{"compound": "tetragonal Ti-W-Al compound TiW2Al5", "space_group": "P4/mmm", "system": "+1% [110] uniaxial strain, lateral dimensions fixed", "method": "DFT-r2SCAN", "density of states within about 0.2 eV of the Fermi energy [states/eV per atom]": 0.552, "strain energy [meV/atom]": 1.429, "σ (uniaxial, tension positive) [GPa]": 3.169}
{"compound": "monoclinic Au-Sn-Bi compound AuSnBi", "space_group": "C2", "method": "r2SCAN+D3(BJ)", "density of states within about 0.2 eV of the Fermi energy [states/eV per atom]": 0.434}
{"compound": "rhombohedral Ge6Si3C", "space_group": "R3m", "system": "+1.2% equibiaxial strain in (0001)", "method": "vdW-DF", "density of states within about 0.2 eV of the Fermi energy [states/eV per atom]": 0.059}
{"compound": "hexagonal Cd-Zn compound CdZn5", "space_group": "P-62m", "method": "MS1", "density of states within about 0.2 eV of the Fermi energy [states/eV per atom]": 0.313}
{"compound": "tetragonal Ru-Co-Al compound Ru4CoAl5", "space_group": "P4/mmm", "method": "DFT-PBEsol", "density of states within about 0.2 eV of the Fermi energy [states/eV per atom]": 0.707}
{"compound": "tetragonal molybdenum cobalt silicide MoCo5Si4", "space_group": "P4/mmm", "system": "constrained to the MoRu5Si4 lattice", "method": "rev-vdW-DF2", "density of states within about 0.2 eV of the Fermi energy [states/eV per atom]": 0.605, "spin polarization near EF [%]": 1.77, "largest single-site spin moment (m_max) [Bohr magnetons]": 0.787}
{"compound": "tetragonal Sc-Nb-Ru-In compound ScNbRuIn", "space_group": "P4mm", "method": "WC", "density of states within about 0.2 eV of the Fermi energy [states/eV per atom]": 0.819, "Fermi-surface average of vF [10⁵ m/s]": 2.266}
{"compound": "orthorhombic Zr-Ta-Ti-Sn compound ZrTa2Ti3Sn3", "space_group": "Amm2", "system": "constrained to the Hf2ZrTi3Sn3 lattice", "method": "r2SCAN+SOC", "density of states within about 0.2 eV of the Fermi energy [states/eV per atom]": 0.647}
{"compound": "Ag3PTe4", "space_group": "P-43m", "method": "DFT-HSE06", "density of states within about 0.2 eV of the Fermi energy [states/eV per atom]": 0.279}
{"compound": "NbSnPtTe6", "space_group": "R3", "system": "-2% biaxial strain in the (0001) plane", "method": "r2SCAN+rVV10", "density of states within about 0.2 eV of the Fermi energy [states/eV per atom]": 0.509, "strain energy [meV/atom]": 6.046, "mean in-plane normal stress in the tension-positive convention [GPa]": -1.486}
{"compound": "hexagonal zirconium iron antimonide ZrFe2Sb", "space_group": "P6_3/mmc", "method": "HSE12", "remark": "not the ground state", "density of states within about 0.2 eV of the Fermi energy [states/eV per atom]": 0.303, "spin polarization near EF [%]": -61.02, "largest single-site spin moment (m_max) [Bohr magnetons]": 3.096}
{"compound": "tetragonal Au-In-Sn compound Au2In4Sn", "space_group": "I4mm", "method": "DFT-r2SCAN", "density of states within about 0.2 eV of the Fermi energy [states/eV per atom]": 0.413}
{"compound": "orthorhombic Sr-Ir-Ni compound SrIrNi", "space_group": "Imma", "method": "AM05", "density of states within about 0.2 eV of the Fermi energy [states/eV per atom]": 0.747}
{"compound": "RhCo3O", "space_group": "Pm-3m", "method": "DFT (LDA)", "density of states within about 0.2 eV of the Fermi energy [states/eV per atom]": 1.298, "spin polarization near EF [%]": -62.99, "largest single-site spin moment (m_max) [Bohr magnetons]": 1.503}
{"compound": "Ti6CoGa2", "space_group": "P-62m", "method": "DFT-r2SCAN", "density of states within about 0.2 eV of the Fermi energy [states/eV per atom]": 1.188}
{"compound": "Co2C", "space_group": "P-31m", "method": "MS0", "density of states within about 0.2 eV of the Fermi energy [states/eV per atom]": 0.915}